DFT results

| Compound | Space group | Method | Result |
|---|---|---|---|
| Ca₃SiO₄Cl₂ | P2₁/c, No. 14 | r2SCAN | nearest neighbours (Si–O) 1.63 Å; nearest neighbours (Ca–O) 2.27 Å; nearest neighbours (Ca–Cl) 2.80 Å |
| Bi3Sb2 | Cm | r2SCAN+rVV10 | nearest neighbours (Bi–Sb) 2.99 Å; nearest neighbours (Bi–Bi) 3.06 Å |
| GdCuGe | P6₃/mmc, No. 194 | r2SCAN | nearest neighbours (Cu–Ge) 2.43 Å; nearest neighbours (Gd–Cu) 3.09 Å |
| Sc₂Mg₂Ag₂AuZn | P4̄m2, No. 115 | r2SCAN | nearest neighbours (Mg–Ag) 2.88 Å; nearest neighbours (Mg–Zn) 2.88 Å; nearest neighbours (Sc–Ag) 2.88 Å; nearest neighbours (Sc–Au) 2.88 Å |
| BaZn₃Al₄ | P4/mmm, No. 123 | r2SCAN | nearest neighbours (Zn–Al) 2.62 Å; nearest neighbours (Zn–Zn) 2.62 Å; nearest neighbours (Ba–Zn) 3.35 Å |
| BaMnSb₂ | I4/mmm, No. 139 | r2SCAN+rVV10 | nearest neighbours (Mn–Sb) 2.76 Å; nearest neighbours (Sb–Sb) 3.15 Å; nearest neighbours (Ba–Sb) 3.56 Å |
| NbNi5 | F-43m | r2SCAN | nearest neighbours (Ni–Ni) 2.30 Å; nearest neighbours (Nb–Ni) 2.71 Å |
| Hf₂TiAl | Pmma, No. 51 | r2SCAN | nearest neighbours (Al–Al) 2.66 Å; nearest neighbours (Ti–Ti) 2.76 Å; nearest neighbours (Hf–Ti) 2.91 Å; nearest neighbours (Hf–Al) 2.93 Å |
| ordered Ba₀.₅Sr₀.₅Cu₂ | Immm, No. 71 | r2SCAN | nearest neighbours (Cu–Cu) 2.48 Å; nearest neighbours (Sr–Cu) 3.28 Å; nearest neighbours (Ba–Cu) 3.29 Å |
| LiSrTa₂O₆(OH) | Ama2, No. 40 | r2SCAN | nearest neighbours (O–H) 0.97 Å; nearest neighbours (Ta–O) 1.80 Å; nearest neighbours (Li–O) 1.99 Å; nearest neighbours (Sr–O) 2.56 Å |
| NbWSeS3 | Pm | r2SCAN+rVV10 | nearest neighbours (W–S) 2.40 Å; nearest neighbours (Nb–S) 2.45 Å; nearest neighbours (W–Se) 2.54 Å |
| Na₂BeTiS₄ | I4̄, No. 82 | r2SCAN | nearest neighbours (Be–S) 2.12 Å; nearest neighbours (Ti–S) 2.27 Å; nearest neighbours (Na–S) 2.78 Å |
| La3NiAlS7 | P63 | r2SCAN | nearest neighbours (Al–S) 2.22 Å; nearest neighbours (Ni–S) 2.45 Å; nearest neighbours (La–S) 2.89 Å |
| NaSrInBr₆ | P3̄1c, No. 163 | r2SCAN+rVV10 | nearest neighbours (In–Br) 2.70 Å; nearest neighbours (Na–Br) 2.98 Å; nearest neighbours (Sr–Br) 3.03 Å |
| La₆Rh₂In | C2/m, No. 12 | r2SCAN | nearest neighbours (La–Rh) 2.54 Å; nearest neighbours (La–In) 3.43 Å |
| ordered Mg₀.₅Zn₁.₅RhSi | P3m1, No. 156 | r2SCAN | nearest neighbours (Rh–Si) 2.34 Å; nearest neighbours (Zn–Zn) 2.64 Å; nearest neighbours (Zn–Si) 2.69 Å; nearest neighbours (Mg–Zn) 2.71 Å |